According to HSE06, Ba2AuP (space group R-3m) has a theoretical minimum direct band gap of 1.133 eV.
At the LDA level, RbLiCl2 (space group P4/nmm) shows a theoretical minimum direct band gap of 4.841 eV.
At the HSE06 level, In3GaAlP5 (space group R3m) (constrained to the In3GaAlAs5 lattice) shows a theoretical minimum direct band gap of 1.075 eV.
According to r2SCAN, Sc3InN4 (space group Pmmm) ((010) plane strained biaxially by +2.4%) has a theoretical minimum direct band gap of 1.041 eV.
According to DD-RSH-CAM, Sr6ZrO8 (space group Fm-3m) (at 6 GPa) has a theoretical minimum direct band gap of 7.030 eV.
At the PBEsol level, LaAgOSe (space group P4/nmm) (+2% axial strain in the [001] direction) shows a theoretical minimum direct band gap of 1.189 eV.
At the HSE06 level, In2Al3GaAs4P2 (space group Cm) (pressurized to 3 GPa) shows a theoretical minimum direct band gap of 1.569 eV.
According to HSE06, Cs2SrCaBr6 (space group Fm-3m) has a theoretical minimum direct band gap of 5.449 eV.